Computed values

Q: What does r2SCAN+U give for Bi2NiTiO6 (No. 146)?
A: The average partial charge on bismuth by Bader partitioning is 1.96 e, the average partial charge on nickel by Bader partitioning is 1.35 e, the average partial charge on titanium by Bader partitioning is 2.34 e and the average partial charge on oxygen by Bader partitioning is -1.27 e.

Task: estimate the r2SCAN meta-GGA result for LiNpS2 (No. 141).
Answer: average partial charge on lithium by Bader partitioning 0.92 e, average partial charge on neptunium by Bader partitioning 1.87 e and average partial charge on sulfur by Bader partitioning -1.39 e

Task: estimate the r2SCAN meta-GGA result for Ba3Pd3Zn (No. 12).
Answer: average partial charge on barium by Bader partitioning 1.14 e, average partial charge on palladium by Bader partitioning -1.14 e and average partial charge on zinc by Bader partitioning -0.01 e

Q: What does r2SCAN+U+rVV10 give for NiFe2I6Br2 (P-3)?
A: The average partial charge on nickel by Bader partitioning is 0.78 e, the average partial charge on iron by Bader partitioning is 1.21 e, the average partial charge on iodine by Bader partitioning is -0.38 e and the average partial charge on bromine by Bader partitioning is -0.47 e.

Task: estimate the r2SCAN meta-GGA result for Sr2Pt4SnSb3 (No. 115).
Answer: average partial charge on strontium by Bader partitioning 1.45 e, average partial charge on platinum by Bader partitioning -1.10 e, average partial charge on tin by Bader partitioning 0.55 e and average partial charge on antimony by Bader partitioning 0.32 e

Q: What does r2SCAN meta-GGA give for La2Ag (No. 123)?
A: The average partial charge on lanthanum by Bader partitioning is 0.67 e and the average partial charge on silver by Bader partitioning is -1.34 e.

Q: What does r2SCAN+U give for Rb2PuO2Cl4 (No. 12)?
A: The average partial charge on rubidium by Bader partitioning is 0.89 e, the average partial charge on plutonium by Bader partitioning is 2.60 e, the average partial charge on oxygen by Bader partitioning is -0.77 e and the average partial charge on chlorine by Bader partitioning is -0.71 e.

Task: estimate the r2SCAN meta-GGA result for LaCu2InSn (P4/nmm).
Answer: average partial charge on lanthanum by Bader partitioning 1.52 e, average partial charge on copper by Bader partitioning -0.48 e, average partial charge on indium by Bader partitioning -0.12 e and average partial charge on tin by Bader partitioning -0.44 e